Computed values

[PBEsol] cubic BAs, yttrium incorporated on the boron sublattice (Y_{B}), charge q = 0, off-site relaxation of Y, quasi-interstitial beside the vacant site (remark: from a small supercell, whose images affect the defect strongly): distance from Y to As (the 3 nearest As among the neighbors of Y and of its starting site) = 2.49 Å, stretching force constant between Y and As (the 3 nearest As among the neighbors of Y and of its starting site) = 13.8 eV/Å², distance from Y to B (the 3 nearest B among the neighbors of Y and of its starting site) = 2.65 Å, stretching force constant between Y and B (the 3 nearest B among the neighbors of Y and of its starting site) = 2.7 eV/Å², distance from Y to As (the 4th nearest As among the neighbors of Y and of its starting site) = 2.94 Å, stretching force constant between Y and As (the 4th nearest As among the neighbors of Y and of its starting site) = 3.0 eV/Å²